DFT results

monoclinic YScGe2O7 (#5), neutral germanium vacancy (V(Ge)), 33 atoms per supercell
functional: DD-RSH-CAM
calculated widest gap near the Fermi level: 5.370 eV
calculated gap between filled and empty levels: 5.370 eV
net spin moment of the cell: 4 μB
largest spin moment on one atom: 0.911 μB

rhombohedral Cr2AlC (#160), titanium substitutional on chromium (Ti(Cr)) (site 2 of 2), site fraction 1/14
functional: DFT (r2SCAN)
density of states within about 0.4 eV of the Fermi level: 0.764 states/eV per atom

YGaGe (P3m1), (11-20) surface, 10.3 Å film
functional: DFT (r2SCAN)
remark: doubtful: the cell's symmetry or starting geometry may have kept it from a lower structure
mean distance to the nearest neighbour: 2.675 Å
distance between the film's outermost nuclei: 9.069 Å
shortest distance between two atoms: 2.408 Å

Sn2Ge5 (Cm), As substituting for Ge (site 3 of 10), 1 in 30
functional: r2SCAN+SOC
density of states within about 0.4 eV of the Fermi level: 0.118 states/eV per atom

RbK2NbO4 (I-42m), (100) surface, 11.8 Å film
functional: DFT (PBEsol)
electron affinity: 1.9 eV

monoclinic ScFe5Ga7 (#8), neutral iron vacancy (V(Fe)) (next to 3 Fe and 7 Ga), 26 atoms per supercell
functional: r2SCAN+rVV10
density of states within about 0.4 eV of the Fermi level: 0.447 states/eV per atom
spin polarisation near the Fermi level: -22.34 %
net spin moment of the cell: 20.55 μB
largest spin moment on one atom: 2.749 μB

cubic ordered SrMg0.5Zn0.5 (#225)
functional: DFT (PBEsol)
remark: without LO-TO splitting
highest zone-center phonon: 174 cm-1

tetragonal TiAl8 (#139)
functional: hybrid DFT (HSE06)
calculated band gap: 0.0 eV

orthorhombic MgIn2ZnSn2 (#72)
functional: vdW-DF3-opt1
density of states within about 0.4 eV of the Fermi level: 0.398 states/eV per atom

monoclinic Rb2VF2Cl4 (#12)
functional: DFT (r2SCAN)
magnetic moment: 0.1 μB/atom

MoRu3Al2 (P4/mmm)
functional: OFR2
remark: doubtful: it includes the strain energy of another functional's geometry
formation energy: -0.5 eV/atom

RuC2 (Pmmn)
functional: vdW-DF3-opt1
density of states within about 0.4 eV of the Fermi level: 0.575 states/eV per atom